First-principles data

| formula | space group | system | functional | remark | result |
|---|---|---|---|---|---|
| alpha-quartz SiO2 | - | S–S complex (SO–SO), charge +1, spin 1/2, about C2 symmetry, nucleus: O with 2 Si at 1.60 to 1.62 Å, 2.89 Å from the atom with the most spin, mean of 2 alike | hybrid DFT (HSE06) | - | ¹⁷O isotropic hyperfine coupling constant -9.64 MHz; A_dip(¹⁷O) (A∥ = A_iso + 2A_dip) -3.60 MHz; ¹⁷O nuclear quadrupole coupling e²Qq/h -5.15 MHz; EFG asymmetry (V_xx − V_yy)/V_zz 0.17; net spin within the atom's Voronoi cell 0.022 electrons; local s-channel spin population (PAW-sphere projection) 0.001 electrons |
| Si–N bond cleavage in Si(OH)2F-NHSiH3 (a silicon nitride cluster model) by HF2⁻ with NH4⁺ in aqueous solution | - | 3 further explicit waters, etchant at 1 mol/L, its parts already together, associative path | r2SCAN-D4/SMD//B3LYP-D4 | this method missed its lab check | ΔG of the reactant complex vs. separated reactants (25 °C) 5.3 kJ/mol; activation free energy from the separated reactants to the first transition state (Si–F bond formation) at 25 °C 31.4 kJ/mol; G(first intermediate, adduct) − G(separated reactants) at 25 °C 3.9 kJ/mol; Gibbs energy ΔG of transition state 2 (transfer of hydrogen) relative to the infinitely separated reactants at 25 °C 8.8 kJ/mol; Gibbs energy ΔG of the 2nd intermediate (addition complex) relative to the infinitely separated reactants at 25 °C -11.3 kJ/mol; Gibbs free energy change from the isolated reactants to transition state 3 (silicon–nitrogen bond scission) at 25 °C -6.0 kJ/mol |
| Ca adatom on free-standing monolayer 2H-WSe2 | - | - | r2SCAN+rVV10 | - | stable defect charge q (E_F = midgap) 1 e |
| wurtzite GaN | P63mc | Ca on Ga's site next to F on N's site, in its lowest form at each charge | hybrid DFT (HSE06) | a charge isn't stable at this strain; not checked against measurements | change in defect formation energy at +1.5% volumetric strain under hydrostatic deformation, charge state -1, Fermi level at the VBM -271 meV |
| free-standing (111) slab of cubic (Fm-3m) ZrO2 with 5 cation layers | - | with 2 × (O replaced by NH) on each face per 45 Å² cell | LDA on r2SCAN+rVV10 geometries | not checked against measurements; the film left that phase as it relaxed, and what it became depends on the search; sensitive to the arrangement of H | absolute vacuum-level difference between the two surfaces 0.00 eV |
| the reaction Al(CH3)ClF* → AlClF* + CH3* on Al-terminated D023-ZrAl3(110) | - | - | optB88-vdW//rev-vdW-DF2 | this method puts whole depositions too far uphill | energy change of the surface reaction, each species adsorbed on its own 0.41 eV |
| InP | F-43m, #216 | Sb_P at the In core of the 90° Shockley partial dislocation, Burgers vector 1/6⟨112⟩, line along ⟨110⟩, glide plane (111), core structure: glide set, with the double-period reconstruction, one defect per 16.7 Å of line | HSE06 on r2SCAN geometries | the same calculation in r2SCAN missed its lab check in Si; the core shifts or is rebuilt, so it depends on the defects' spacing | E_b to the dislocation (q = 0, E_b > 0 attractive) 0.56 eV |
| the reaction Me-amd* + CH3CH2OH* → HMe-amd* + CH3CH2O* on Co(0001) | - | HMe-amd: N,N'-dimethylacetamidine, Me-amd: N,N'-dimethylacetamidinate | harmonic transition-state theory on r2SCAN+rVV10//rev-vdW-DF2 | the same calculation in rev-vdW-DF2 missed its lab check on barriers | log10 of the forward rate constant in site⁻¹ s⁻¹ at 200 °C and unit coverages 11.0; log10 of the forward rate constant in site⁻¹ s⁻¹ at 300 °C and unit coverages 11.1; log10 of the forward rate constant in site⁻¹ s⁻¹ at 400 °C and unit coverages 11.1; log10 of the reverse rate constant in s⁻¹ at 300 °C, per site at unit coverages 7.9 |
| InMe3 adsorbed on bare ZrN(100) | - | coverage 0.73 per nm², intact | r2SCAN+rVV10 | this method missed its lab check; at best metastable, as a reacted form is lower in r2SCAN+rVV10 | ΔE_ads (negative means binding) -1.89 eV |
| bixbyite In2O3 | Ia-3 | Mo on In's site next to Si on In's site, charge +2, spin 1, on the In site with 6 O at a mean 2.19 Å and the In site with 6 O at a mean 2.19 Å, about C1 symmetry, nucleus: In with 6 O at 2.12 to 2.33 Å, 3.4 Å from the atom with the most spin | DD-PBE0 on HSE06 geometries | - | NQCC of ¹¹⁵In -114 MHz; net spin within the atom's Voronoi cell 0.004 electrons |
| gaseous SbMe2(OSiMe3) | - | name: dimethyl(trimethylsiloxo)antimony | binary-encounter-Bethe (BEB) theory on Hartree-Fock orbitals with an ωB97M-V threshold | not checked against measurements | ionization rate constant K_iz for Maxwellian electrons at T_e = 2 eV 6.3e-16 m³/s; ionization rate constant K_iz for Maxwellian electrons at T_e = 3 eV 4.7e-15 m³/s; ionization rate constant K_iz for Maxwellian electrons at T_e = 5 eV 3e-14 m³/s; ionization rate constant K_iz for Maxwellian electrons at T_e = 10 eV 1.6e-13 m³/s |
| amorphous gallium-zinc oxide (1:5 Ga:Zn) | - | Zn atom (bonded to 4 O at 1.92 to 2.08 Å) (the higher in coupling of 2 such), defect-free, quenched sample 4 | LAK on r2SCAN geometries | such values missed their lab check; a learned potential made the glass | ⁶⁷Zn quadrupole coupling constant (C_Q) 26.0 MHz |